First-principles data

When gaseous ZrCl4(C2H4) (name: tetrachloro(ethylene)zirconium) is calculated with binary-encounter-Bethe (BEB) theory on Hartree-Fock orbitals with an ωB97M-V threshold (remark: not checked against measurements; Hartree-Fock's electronic state may differ from DFT's), the total cross section for ionization by electron impact at 100 eV is 19.6 Å², the total cross section for ionization by electron impact at 200 eV is 15.4 Å², the total cross section for ionization by electron impact at 500 eV is 8.93 Å² and the total cross section for ionization by electron impact at 1000 eV is 5.39 Å². We ran binary-encounter-Bethe (BEB) theory on Hartree-Fock orbitals with an ωB97M-V threshold on gaseous TaCpCl4 (name: tetrachloro(cyclopentadienyl)tantalum) (remark: not checked against measurements; Hartree-Fock's electronic state may differ from DFT's) and found that its total cross section for ionization by electron impact at 100 eV is 25.1 Å², its total cross section for ionization by electron impact at 200 eV is 19.8 Å², its total cross section for ionization by electron impact at 500 eV is 11.5 Å² and its total cross section for ionization by electron impact at 1000 eV is 6.95 Å². We ran binary-encounter-Bethe (BEB) theory on Hartree-Fock orbitals with an ωB97M-V threshold on gaseous GeMe3(NCO) (name: (isocyanato)trimethylgermane) (remark: not checked against measurements) and found that its total cross section for ionization by electron impact at 100 eV is 15.2 Å², its total cross section for ionization by electron impact at 200 eV is 12.3 Å², its total cross section for ionization by electron impact at 500 eV is 7.27 Å² and its total cross section for ionization by electron impact at 1000 eV is 4.42 Å². We ran binary-encounter-Bethe (BEB) theory on Hartree-Fock orbitals with an ωB97M-V threshold on gaseous XeF (name: xenon monofluoride) (remark: not checked against measurements; its ionization threshold is unsure) and found that its total cross section for ionization by electron impact at 100 eV is 5.51 Å², its total cross section for ionization by electron impact at 200 eV is 4.36 Å², its total cross section for ionization by electron impact at 500 eV is 2.58 Å² and its total cross section for ionization by electron impact at 1000 eV is 1.57 Å². When gaseous BeBr2 (name: beryllium dibromide) is calculated with binary-encounter-Bethe (BEB) theory on Hartree-Fock orbitals with an ωB97M-V threshold (remark: not checked against measurements), the total cross section for ionization by electron impact at 100 eV is 8.84 Å², the total cross section for ionization by electron impact at 200 eV is 6.57 Å², the total cross section for ionization by electron impact at 500 eV is 3.66 Å² and the total cross section for ionization by electron impact at 1000 eV is 2.17 Å². We ran binary-encounter-Bethe (BEB) theory on Hartree-Fock orbitals with an ωB97M-V threshold on gaseous TeO2Cl2 (name: dichlorodioxotellurium) (remark: not checked against measurements) and found that its total cross section for ionization by electron impact at 100 eV is 11.7 Å², its total cross section for ionization by electron impact at 200 eV is 9.53 Å², its total cross section for ionization by electron impact at 500 eV is 5.69 Å² and its total cross section for ionization by electron impact at 1000 eV is 3.47 Å². When gaseous TiMeCl3 (name: trichloro(methyl)titanium) is calculated with binary-encounter-Bethe (BEB) theory on Hartree-Fock orbitals with an ωB97M-V threshold (remark: not checked against measurements; Hartree-Fock's electronic state may differ from DFT's), the total cross section for ionization by electron impact at 100 eV is 14.6 Å², the total cross section for ionization by electron impact at 200 eV is 11.5 Å², the total cross section for ionization by electron impact at 500 eV is 6.71 Å² and the total cross section for ionization by electron impact at 1000 eV is 4.05 Å². We ran binary-encounter-Bethe (BEB) theory on Hartree-Fock orbitals with an ωB97M-V threshold on gaseous NHEt (name: ethylaminyl radical) (remark: not checked against measurements; its ionization threshold is unsure) and found that its total cross section for ionization by electron impact at 100 eV is 7.33 Å², its total cross section for ionization by electron impact at 200 eV is 5.91 Å², its total cross section for ionization by electron impact at 500 eV is 3.50 Å² and its total cross section for ionization by electron impact at 1000 eV is 2.13 Å². We ran binary-encounter-Bethe (BEB) theory on Hartree-Fock orbitals with an ωB97M-V threshold on gaseous GeOF2 (name: difluorooxogermanium) (remark: not checked against measurements) and found that its total cross section for ionization by electron impact at 100 eV is 5.73 Å², its total cross section for ionization by electron impact at 200 eV is 5.12 Å², its total cross section for ionization by electron impact at 500 eV is 3.31 Å² and its total cross section for ionization by electron impact at 1000 eV is 2.09 Å². When gaseous IrFCl (name: chlorofluoroiridium) is calculated with binary-encounter-Bethe (BEB) theory on Hartree-Fock orbitals with an ωB97M-V threshold (remark: not checked against measurements; Hartree-Fock's electronic state may differ from DFT's), the total cross section for ionization by electron impact at 100 eV is 8.34 Å², the total cross section for ionization by electron impact at 200 eV is 7.01 Å², the total cross section for ionization by electron impact at 500 eV is 4.32 Å² and the total cross section for ionization by electron impact at 1000 eV is 2.68 Å². We ran binary-encounter-Bethe (BEB) theory on Hartree-Fock orbitals with an ωB97M-V threshold on gaseous MnO2Cl (name: chlorodioxomanganese) (remark: not checked against measurements; its ionization threshold is unsure; Hartree-Fock's electronic state may differ from DFT's; a ground state's spin is unsure) and found that its total cross section for ionization by electron impact at 100 eV is 7.86 Å², its total cross section for ionization by electron impact at 200 eV is 6.76 Å², its total cross section for ionization by electron impact at 500 eV is 4.29 Å² and its total cross section for ionization by electron impact at 1000 eV is 2.69 Å². When gaseous WO2Me2 (name: dimethyldioxotungsten) is calculated with binary-encounter-Bethe (BEB) theory on Hartree-Fock orbitals with an ωB97M-V threshold (remark: not checked against measurements; Hartree-Fock's electronic state may differ from DFT's), the total cross section for ionization by electron impact at 100 eV is 11.9 Å², the total cross section for ionization by electron impact at 200 eV is 9.90 Å², the total cross section for ionization by electron impact at 500 eV is 6.03 Å² and the total cross section for ionization by electron impact at 1000 eV is 3.71 Å². We ran binary-encounter-Bethe (BEB) theory on Hartree-Fock orbitals with an ωB97M-V threshold on gaseous SnCl4(NMe3) (name: tetrachloro(trimethylamine)tin) (remark: not checked against measurements) and found that its total cross section for ionization by electron impact at 100 eV is 24.4 Å², its total cross section for ionization by electron impact at 200 eV is 19.0 Å², its total cross section for ionization by electron impact at 500 eV is 11.0 Å² and its total cross section for ionization by electron impact at 1000 eV is 6.63 Å². We ran binary-encounter-Bethe (BEB) theory on Hartree-Fock orbitals with an ωB97M-V threshold on gaseous GeOBr (name: bromooxogermanium) (remark: not checked against measurements; its ionization threshold is unsure) and found that its total cross section for ionization by electron impact at 100 eV is 7.66 Å², its total cross section for ionization by electron impact at 200 eV is 5.92 Å², its total cross section for ionization by electron impact at 500 eV is 3.41 Å² and its total cross section for ionization by electron impact at 1000 eV is 2.05 Å². We ran binary-encounter-Bethe (BEB) theory on Hartree-Fock orbitals with an ωB97M-V threshold on gaseous PO2 (name: phosphorus dioxide) (remark: not checked against measurements) and found that its total cross section for ionization by electron impact at 100 eV is 4.97 Å², its total cross section for ionization by electron impact at 200 eV is 4.26 Å², its total cross section for ionization by electron impact at 500 eV is 2.65 Å² and its total cross section for ionization by electron impact at 1000 eV is 1.65 Å². When gaseous CoCl3 (name: cobalt trichloride) is calculated with binary-encounter-Bethe (BEB) theory on Hartree-Fock orbitals with an ωB97M-V threshold (remark: not checked against measurements; Hartree-Fock's electronic state may differ from DFT's), the total cross section for ionization by electron impact at 100 eV is 10.9 Å², the total cross section for ionization by electron impact at 200 eV is 8.78 Å², the total cross section for ionization by electron impact at 500 eV is 5.27 Å² and the total cross section for ionization by electron impact at 1000 eV is 3.24 Å². When gaseous RuO2H2 (name: dihydridodioxoruthenium) is calculated with binary-encounter-Bethe (BEB) theory on Hartree-Fock orbitals with an ωB97M-V threshold (remark: not checked against measurements; its ionization threshold is unsure; Hartree-Fock's electronic state may differ from DFT's), the total cross section for ionization by electron impact at 100 eV is 7.31 Å², the total cross section for ionization by electron impact at 200 eV is 6.32 Å², the total cross section for ionization by electron impact at 500 eV is 3.98 Å² and the total cross section for ionization by electron impact at 1000 eV is 2.49 Å². We ran binary-encounter-Bethe (BEB) theory on Hartree-Fock orbitals with an ωB97M-V threshold on gaseous TiCl3(NH2) (name: amidotrichlorotitanium) (remark: not checked against measurements; Hartree-Fock's electronic state may differ from DFT's) and found that its total cross section for ionization by electron impact at 100 eV is 13.9 Å², its total cross section for ionization by electron impact at 200 eV is 11.1 Å², its total cross section for ionization by electron impact at 500 eV is 6.49 Å² and its total cross section for ionization by electron impact at 1000 eV is 3.94 Å². We ran binary-encounter-Bethe (BEB) theory on Hartree-Fock orbitals with an ωB97M-V threshold on gaseous InF3(thf) (name: trifluoro(tetrahydrofuran)indium) (remark: not checked against measurements) and found that its total cross section for ionization by electron impact at 100 eV is 16.2 Å², its total cross section for ionization by electron impact at 200 eV is 14.3 Å², its total cross section for ionization by electron impact at 500 eV is 9.17 Å² and its total cross section for ionization by electron impact at 1000 eV is 5.77 Å². We ran binary-encounter-Bethe (BEB) theory on Hartree-Fock orbitals with an ωB97M-V threshold on gaseous SbH2F (name: fluorodihydridoantimony) (remark: not checked against measurements) and found that its total cross section for ionization by electron impact at 100 eV is 5.54 Å², its total cross section for ionization by electron impact at 200 eV is 4.39 Å², its total cross section for ionization by electron impact at 500 eV is 2.60 Å² and its total cross section for ionization by electron impact at 1000 eV is 1.58 Å². When gaseous PCl2(OEt) (name: dichloro(ethoxy)phosphine) is calculated with binary-encounter-Bethe (BEB) theory on Hartree-Fock orbitals with an ωB97M-V threshold (remark: not checked against measurements), the total cross section for ionization by electron impact at 100 eV is 14.9 Å², the total cross section for ionization by electron impact at 200 eV is 11.9 Å², the total cross section for ionization by electron impact at 500 eV is 6.94 Å² and the total cross section for ionization by electron impact at 1000 eV is 4.20 Å². When gaseous TiCl4(CO) (name: carbonyltetrachlorotitanium) is calculated with binary-encounter-Bethe (BEB) theory on Hartree-Fock orbitals with an ωB97M-V threshold (remark: not checked against measurements; Hartree-Fock's electronic state may differ from DFT's), the total cross section for ionization by electron impact at 100 eV is 16.7 Å², the total cross section for ionization by electron impact at 200 eV is 13.4 Å², the total cross section for ionization by electron impact at 500 eV is 7.90 Å² and the total cross section for ionization by electron impact at 1000 eV is 4.80 Å². When gaseous HfH2Cl2 (name: dichlorodihydridohafnium) is calculated with binary-encounter-Bethe (BEB) theory on Hartree-Fock orbitals with an ωB97M-V threshold (remark: not checked against measurements; Hartree-Fock's electronic state may differ from DFT's), the total cross section for ionization by electron impact at 100 eV is 10.3 Å², the total cross section for ionization by electron impact at 200 eV is 7.99 Å², the total cross section for ionization by electron impact at 500 eV is 4.61 Å² and the total cross section for ionization by electron impact at 1000 eV is 2.77 Å². We ran binary-encounter-Bethe (BEB) theory on Hartree-Fock orbitals with an ωB97M-V threshold on gaseous RuOF2 (name: difluorooxoruthenium) (remark: not checked against measurements; Hartree-Fock's electronic state may differ from DFT's) and found that its total cross section for ionization by electron impact at 100 eV is 7.06 Å², its total cross section for ionization by electron impact at 200 eV is 6.48 Å², its total cross section for ionization by electron impact at 500 eV is 4.29 Å² and its total cross section for ionization by electron impact at 1000 eV is 2.73 Å².